Within HSE, Al on Si's site next to B on Si's site in 3C-SiC (space group F-43m) (3C polytype, charge -1, spin 1/2, about Cs symmetry, nucleus: Si with 4 C at 1.88 to 1.90 Å, 1.89 Å from the atom with the most spin, mean of 2 alike) (remark: the isotropic part lacks core polarization) is found to have a ²⁹Si Fermi contact term of 21.7 MHz and an anisotropic part b of the silicon-29 hyperfine interaction (where A∥ = a + 2b) of -0.75 MHz.
Within r²SCAN, an In atom (with a share of the trapped electrons; neighbours O at 2.25, 2.30, 2.31, 2.34 and 2.44 Å; nearest metal In at 3.09 Å; 3.0 Å from the defect) at interstitial H (charge -1; as a hydroxyl; nearest metals Ga at 2.5 Å, In at 2.7 Å, In at 2.9 Å, In at 2.9 Å and In at 3.0 Å) in amorphous In-Ga-Zn oxide (In:Ga:Zn = 3:2:1) (remark: not checked against measurements; a learned potential made the glass; it may ionize in a larger cell; metals trap two of the electrons, and in HSE06 such forms are almost never as stable as charge +1; includes a lasting rearrangement of the glass; without the cell's charged background, about 0.2 eV higher per unit of positive charge; with the core hole its sign may differ) is found to have an initial-state In 1s core-level shift (CLS) from the mean In binding energy in the defect-free film of 0.54 eV and a ΔEB(In 1s, initial state) with respect to the same site in the defect-free cell of -0.05 eV.
Within PW6B95-D3(BJ)//ωB97X-D3(BJ), the reactant complex for gas-phase oxidative addition of CH₄ to Ru(CH₂CHCH₂)₂ to give RuH(CH₂CHCH₂)₂(CH₃) (singlet) (remark: not checked against measurements) is found to have a ΔH_298 with respect to the isolated reactants of -26.7 kJ/mol.
Within ωB97M-V/C-PCM//B3LYP-D4, HF₂⁻ attack on a Si(GeH₃)(OH)₂-GeH₃ cluster representing SiGe with Si–Ge bond rupture in aqueous medium (1 further explicit water, etchant at 1 mol/L, associative path) (remark: this method missed its lab check; with so few waters the separated reactants lie too high, so the etchant seems too reactive) is found to have a free energy of the pre-reaction complex with respect to the isolated reactants at 25 °C of 4.3 kJ/mol, a ΔG‡(TS1) vs. separated reactants (Si–F formation, 25 °C) of 43.6 kJ/mol, a ΔG for forming the first intermediate, an adduct, from the separate reactants at 25 °C of 20.2 kJ/mol, a Gibbs free energy of TS2 (Si–Ge bond cleavage) relative to the separated reactants at 25 °C of 32.3 kJ/mol, a relative free energy of the bond-cleaved second intermediate bearing a new group on its center (25 °C, sum of isolated reactants set to zero) of 8.1 kJ/mol and a G_rel of the 3rd TS (2 H transfers, T = 25 °C, separated reactants as reference) of 9.0 kJ/mol.